Computed values

Q: What does PBEsol give for ordered In0.8Al0.2P0.8Sb0.2 [Imm2, orthorhombic]?
A: The polycrystalline shear modulus in the Voigt-Reuss-Hill approximation is 30.05 GPa, the aggregate Young's modulus Y (VRH) is 77.96 GPa, the polycrystalline Poisson's ratio ν (Hill average) is 0.297, the empirical Vickers hardness estimate is 4.538 GPa and the longitudinal wave velocity of the polycrystalline aggregate is 4.709 km s⁻¹.